Calculated properties

crystal & symmetry & functional & computed band gap [eV] \\
\hline
Ba3PaPu2O9 & C2/m & HSE06 & 0.92 \\